Ti$_2$WTaC$_4$ in P3m1 | GGA-PBEsol | average DOS within approximately ±0.2 eV of the Fermi level: 0.591 states/eV per atom
PdMg$_2$ in P$\bar{3}$m1 | LDA | average DOS within approximately ±0.2 eV of the Fermi level: 0.363 states/eV per atom
Sc4InGaC2 in P-6m2 | GGA-PBEsol | average DOS within approximately ±0.2 eV of the Fermi level: 0.594 states/eV per atom | Voigt–Reuss–Hill shear modulus: 57.03 GPa | E$_{Hill}$: 141.7 GPa | C$_{11}$: 186.0 GPa | C$_{12}$: 63.52 GPa | C$_{13}$: 35.13 GPa
CoSn in P21/m, on the lattice of AuSn | optPBE-vdW | average DOS within approximately ±0.2 eV of the Fermi level: 1.037 states/eV per atom | mean magnitude of the group velocity on the Fermi surface: 2.892 10⁵ m/s | spin polarization around the Fermi energy: -47.23 % | largest local magnetic moment (spin contribution): 1.532 μB
PtCo$_2$Ti in P4/mmm, -2.25% biaxial strain in the (001) plane | mBEEF (remark: doubtful) | average DOS within approximately ±0.2 eV of the Fermi level: 0.368 states/eV per atom | mean magnitude of the group velocity on the Fermi surface: 3.896 10⁵ m/s | spin polarization around the Fermi energy: -81.60 % | largest local magnetic moment (spin contribution): 1.420 μB | E$_{strained}$ − E$_{unstrained}$: 17.03 meV atom⁻¹ | half-trace of the in-plane stress tensor (compression negative): -9.629 GPa
Mo$_5$Ta$_3$ in C2 | AM05 | average DOS within approximately ±0.2 eV of the Fermi level: 0.517 states/eV per atom
Cu2Co2PtNi in P4/mmm, +0.5% biaxial strain in the (001) plane | LDA | average DOS within approximately ±0.2 eV of the Fermi level: 1.220 states/eV per atom | spin polarization around the Fermi energy: -67.65 % | largest local magnetic moment (spin contribution): 1.665 μB
GaZnPdRh in F$\bar{4}$3m | WC | average DOS within approximately ±0.2 eV of the Fermi level: 0.469 states/eV per atom | mean magnitude of the group velocity on the Fermi surface: 5.055 10⁵ m/s